the protonolysis reaction SiCl(NH₂)₃(g) + NH₃(g) → Si(NH₂)₄(g) + HCl(g) was studied in CCSD(T)//ωB97X-D3(BJ) (remark: the same calculation in ωB97M-V missed its lab check on activation energies), where its transition-state enthalpy at 298 K (relative to the separated reactants, singlet path, step 1 of 2) equals 29.0 kJ/mol. the gas-phase ligand exchange Ta((CH3)3CN)(N(CH3)2)3 + BH3 → TaH((CH3)3CN)(N(CH3)2)2 + BH2N(CH3)2 was studied in PW6B95-D3(BJ)//ωB97X-D3(BJ) (remark: not checked against measurements), where its transition-state enthalpy at 298 K (relative to the separated reactants, singlet path, step 2 of 2) equals -89.7 kJ/mol. Within PW6B95-D3(BJ)//ωB97X-D3(BJ), gas-phase ligand exchange between Cu(acac)2 and Al(C₂H₅)₃ to give Cu(C₂H₅)(acac) and Al(C₂H₅)₂(acac) (acac: acetylacetonate) (remark: not checked against measurements; a far lower saddle may exist) is found to have a transition-state enthalpy at 298 K (relative to the separated reactants, doublet path, step 2 of 2) of -82.6 kJ/mol. the gas-phase ligand-exchange reaction SnH₂Cl₂ + AlH₃ → SnH₃Cl + AlH₂Cl was studied in PW6B95-D3(BJ)//ωB97X-D3(BJ) (remark: not checked against measurements; part of the path wasn't followed, so the barrier may be higher), where its transition-state enthalpy at 298 K (relative to the separated reactants, singlet path) equals -57.5 kJ/mol. Within r²SCAN-D4//ωB97X-D3(BJ), the gas-phase ligand-exchange reaction SiH(CH₃)₃ + SiCl(CH₃)₃ → SiHCl(CH₃)₂ + Si(CH₃)₄ (remark: not checked against measurements) is found to have a transition-state enthalpy at 298 K (relative to the separated reactants, singlet path, step 2 of 2) of 209.5 kJ/mol. the gas-phase oxidative addition Ru(Me-amd)2(CO) + HI → RuH(Me-amd)2I(CO) (Me-amd: N,N'-dimethylacetamidinate) was studied in PBE0-D3(BJ)//ωB97X-D3(BJ) (remark: the same calculation in ωB97M-V missed its lab check on activation energies), where its transition-state enthalpy at 298 K (relative to the separated reactants, singlet path, step 2 of 2) equals -69.0 kJ/mol. Within CCSD(T)//ωB97X-D3(BJ), the silyl-transfer reaction PtCl₂(CO)₂ + SiHCl₃ → Pt(SiCl₃)Cl(CO)₂ + HCl in the gas phase (remark: not checked against measurements; a lower saddle may exist; its basis overbinds saddles with such heavy atoms, so the barrier is probably too low) is found to have a transition-state enthalpy at 298 K (relative to the separated reactants, singlet path, step 1 of 2) of 122.9 kJ/mol. Within PW6B95-D3(BJ)//ωB97X-D3(BJ), the gas-phase ligand-exchange reaction WBr₅ + TiCl₄ → WBr₄Cl + TiBrCl₃ (remark: not checked against measurements; strong spin-orbit coupling is left out) is found to have a transition-state enthalpy at 298 K (relative to the separated reactants, doublet path, step 1 of 2) of -19.1 kJ/mol. the gas-phase ligand exchange RuCl4 + Al(C2H5)3 → Ru(C2H5)Cl3 + Al(C2H5)2Cl was studied in PBE0-D3(BJ)//ωB97X-D3(BJ) (ωB97X-V for some structures) (remark: not checked against measurements; a ground state's spin is unsure; part of the path wasn't followed, so the barrier may be higher), where its transition-state enthalpy at 298 K (relative to the separated reactants, singlet path) equals -38.1 kJ/mol. Within PBE0-D3(BJ)//ωB97X-D3(BJ) (ωB97X-V for some structures), the gas-phase ligand exchange Co(CH2CHCH2)(CO)3 + SiCl4 → CoCl(CO)3 + SiCl3CH2CHCH2 (remark: not checked against measurements) is found to have a transition-state enthalpy at 298 K (relative to the separated reactants, singlet path, step 2 of 2) of 175.7 kJ/mol. Within r²SCAN-D4//ωB97X-D3(BJ), the gas-phase ligand-exchange reaction RuF₅ + Al(C₂H₅)₃ → Ru(C₂H₅)F₄ + Al(C₂H₅)₂F (remark: not checked against measurements; DFT didn't confirm the whole path; spin-contaminated; part of the path wasn't followed, so the barrier may be higher) is found to have a transition-state enthalpy at 298 K (relative to the separated reactants, quartet path) of -212.0 kJ/mol. the gas-phase silylation Sc(N(CH3)2)3 + Si2H6 → Sc(N(CH3)2)2(SiH3) + SiH3N(CH3)2 was studied in PBE0-D3(BJ)//ωB97X-D3(BJ) (remark: not checked against measurements), where its transition-state enthalpy at 298 K (relative to the separated reactants, singlet path, step 2 of 2) equals -21.8 kJ/mol. Within ωB97M-V//ωB97X-D3(BJ), the gas-phase ligand exchange MoCp2Cl2 + AlH3 → MoHCpCl2 + AlH2Cp (remark: not checked against measurements; a lower saddle may exist) is found to have a transition-state enthalpy at 298 K (relative to the separated reactants, triplet path, step 2 of 2) of 13.1 kJ/mol. the gas-phase ligand-exchange reaction TaBr₅ + BCl₃ → TaBr₄Cl + BBrCl₂ was studied in ωB97M-V//ωB97X-D3(BJ) (remark: not checked against measurements), where its transition-state enthalpy at 298 K (relative to the separated reactants, singlet path, step 1 of 2) equals 1.3 kJ/mol. Within PW6B95-D3(BJ)//ωB97X-D3(BJ), the gas-phase ligand exchange Rh(acac)(cod) + Al(CH3)2Cl → Rh(cod)Cl + Al(acac)(CH3)2 (acac: acetylacetonate, cod: 1,5-cyclooctadiene) (remark: not checked against measurements) is found to have a transition-state enthalpy at 298 K (relative to the separated reactants, singlet path, step 1 of 2) of -47.7 kJ/mol. the gas-phase ligand-exchange reaction RuOF₄ + SiH₂Cl₂ → RuOClF₃ + SiH₂ClF was studied in CCSD(T)//ωB97X-D3(BJ) (remark: not checked against measurements; DFT didn't confirm the whole path; a lower saddle may exist; its basis overbinds saddles with such heavy atoms, so the barrier is probably too low), where its transition-state enthalpy at 298 K (relative to the separated reactants, singlet path, step 2 of 2) equals 17.0 kJ/mol. Within PW6B95-D3(BJ)//ωB97X-D3(BJ), the formation of RhH(SiCl₃)Cl(PF₃) from RhCl(PF₃) and SiHCl₃ by gas-phase oxidative addition (remark: the same calculation in ωB97M-V missed its lab check on activation energies) is found to have a transition-state enthalpy at 298 K (relative to the separated reactants, triplet path, step 2 of 2) of 38.8 kJ/mol. Within r²SCAN-D4//ωB97X-D3(BJ), the gas-phase ligand exchange RhCl3 + Ga(CH3)3 → Rh(CH3)Cl2 + Ga(CH3)2Cl (remark: not checked against measurements; a ground state's spin is unsure) is found to have a transition-state enthalpy at 298 K (relative to the separated reactants, singlet path, step 2 of 2) of -121.9 kJ/mol. the formation of Mo(NH₂)₂I₄ from MoI₄ and N₂H₄ by gas-phase oxidative addition was studied in ωB97M-V//ωB97X-D3(BJ) (remark: this method missed its lab check on activation energies; a lower saddle may exist), where its transition-state enthalpy at 298 K (relative to the separated reactants, triplet path, step 1 of 2) equals -67.2 kJ/mol. Within r²SCAN-D4//ωB97X-D3(BJ), Pt(CH₃)₂(cod) + SiH₂Cl₂ → Pt(SiHCl₂)(CH₃)(cod) + CH₄ in the gas phase (cod = 1,5-cyclooctadiene) (cod: 1,5-cyclooctadiene) (remark: not checked against measurements) is found to have a transition-state enthalpy at 298 K (relative to the separated reactants, singlet path, step 2 of 2) of 36.3 kJ/mol. the ligand-exchange channel of the gas-phase Nb(CH₃O)₅ + SiH₃N(CH₃)₂ reaction leading to Nb(N(CH₃)₂)(CH₃O)₄ + SiH₃OCH₃ was studied in r²SCAN-D4//ωB97X-D3(BJ) (remark: not checked against measurements), where its transition-state enthalpy at 298 K (relative to the separated reactants, singlet path, step 2 of 2) equals -4.3 kJ/mol. Within PBE0-D3(BJ)//ωB97X-D3(BJ), the gas-phase ligand-exchange reaction MoOF₄ + BCl₃ → MoOClF₃ + BCl₂F (remark: not checked against measurements) is found to have a transition-state enthalpy at 298 K (relative to the separated reactants, singlet path, step 1 of 2) of 8.3 kJ/mol. Within r²SCAN-D4//ωB97X-D3(BJ) (ωB97X-V for some structures), the gas-phase ligand exchange MoBr4 + Al(CH3)3 → Mo(CH3)Br3 + Al(CH3)2Br (remark: not checked against measurements; one step's saddle wasn't found in DFT) is found to have a transition-state enthalpy at 298 K (relative to the separated reactants, triplet path, step 2 of 2) of -67.0 kJ/mol. the gas-phase ligand exchange SnCl2 + SiF4 → SnClF + SiClF3 was studied in CCSD(T)//ωB97X-D3(BJ) (remark: not checked against measurements; its basis overbinds saddles with such heavy atoms, so the barrier is probably too low), where its transition-state enthalpy at 298 K (relative to the separated reactants, singlet path, step 2 of 2) equals 71.4 kJ/mol.